clean GaN(101̄0), F atom (in C5HF6O2; bonded to C, and to Ga of the surface) of reacted hexafluoroacetylacetone (enol) (split into C5HF6O2 (on Ga and N) and H (on N)), adsorbed at a surface density of 1.01 × 10¹⁴ per cm²; r2SCAN on r2SCAN+rVV10 geometries (remark: other products may be lower); ground-state Bader charge of F: -0.65 e; final-state partial charge on F from Bader analysis, including the charge of the core hole: 0.02 e; Bader electrons gained by the adsorbate upon core-hole creation (overestimates the charge transfer): 0.16
surface-fluorinated (1̄11)-oriented monoclinic HfO₂ (fluorine areal density 18.3 nm⁻²), surface F atom (bonded to Hf, and to Al of the adsorbate; 0.5 Å below the adsorbate-free surface's top heavy atom) beside intact adsorbed AlMe2Cl, adsorbed at a surface density of 0.76 × 10¹⁴ per cm²; r2SCAN on r2SCAN+rVV10 geometries (remark: the surface is metastable, as it has a lower form; a bond of the surface opens); ground-state Bader charge of F: -0.81 e; final-state partial charge on F from Bader analysis, including the charge of the core hole: -0.05 e
hydroxylated wurtzite ZnO(0001) (5.6 bridging OH/nm²), F atom (bonded to Zn of the surface; accepting an H bond from O) of reacted NF3 (split into NO (with O from the slab, on O) and 3 × F (on Zn)), adsorbed at a surface density of 0.92 × 10¹⁴ per cm²; r2SCAN on r2SCAN+rVV10 geometries (remark: the slab has an unscreened polarization field; other products may be lower); ground-state Bader charge of F: -0.79 e; final-state partial charge on F from Bader analysis, including the charge of the core hole: -0.04 e; Bader electrons gained by the adsorbate upon core-hole creation (overestimates the charge transfer): 0.20
clean Co(0001) surface, F atom (bonded to 3 Co of the surface) of reacted CF2 (split into CF (on Co) and F (on Co)), adsorbed at a surface density of 1.19 × 10¹⁴ per cm²; r2SCAN on r2SCAN+rVV10 geometries (remark: other products may be lower); ground-state Bader charge of F: -0.70 e; final-state partial charge on F from Bader analysis, including the charge of the core hole: -0.06 e; Bader electrons gained by the adsorbate upon core-hole creation (overestimates the charge transfer): 0.38
hydroxylated anatase TiO₂(001) surface (4.7 terminal OH/nm²), F atom (in F3Ti; bonded to Ti; one of 3 alike) of the adsorbed product of the step O-H* + TiF4 → O-TiF3* + HF, adsorbed at a surface density of 0.78 × 10¹⁴ per cm²; r2SCAN on r2SCAN+rVV10 geometries (remark: the real surface's full reconstruction is left out; the product may have lower forms); ground-state Bader charge of F: -0.61 e; final-state partial charge on F from Bader analysis, including the charge of the core hole: 0.06 e; Bader electrons gained by the adsorbate upon core-hole creation (overestimates the charge transfer): 0.25; initial-state ΔBE(F 1s) range across like atoms (max − min): 0.39 eV
single F atom inserted into amorphous Ir₄₅Ta₅₅, in one simulation cell, at the energetically most favorable site, 2.12, 2.13, 2.15 and 2.67 Å from neighboring Ta atoms; r2SCAN (remark: a learned potential made the glass); AIM charge of F: -0.82 e; approximate volume change per added F atom: 5.9 Å3; maximum host-atom displacement (Ta atom): 0.32 Å
Si(111):Cl with a single Cl on every topmost Si atom, F atom (bonded to Si of the surface; F-surface Si 1.57 Å; one of 2 alike) of reacted ClF3 (split into Cl (on Si), 2 × F (on Si) and Cl2FSi (with Cl2Si from the slab, with no bond to the surface)), adsorbed at a surface density of 0.87 × 10¹⁴ per cm²; r2SCAN on r2SCAN+rVV10 geometries (remark: other products may be lower); ground-state Bader charge of F: -0.82 e; final-state partial charge on F from Bader analysis, including the charge of the core hole: -0.01 e; Bader electrons gained by the adsorbate upon core-hole creation (overestimates the charge transfer): 0.22; initial-state ΔBE(F 1s) range across like atoms (max − min): 0.07 eV